{"formula": "NiCuIn", "sg": "#216", "case": "on the lattice of NiAuIn", "xc": "r2SCAN meta-GGA", "mean distance to the closest neighbouring atom [angstrom]": 2.601, "Cu-site bond length averaged over the 4 nearest neighbours [angstrom]": 2.601}
{"formula": "AuGaTe2", "sg": "#122", "xc": "DFT (PBEsol)", "K_0 [GPa]": 55}